Simulation summary

Calculations on trigonal intermetallic HgPd₂Cu₃ [P3̄m1, trigonal] with DFT (r2SCAN) (remark: doubtful: the cell and its end members may not have kept one structure) yield an energy of mixing from PdCu and HgCu in the Pm-3m structure of -46.14 meV/atom.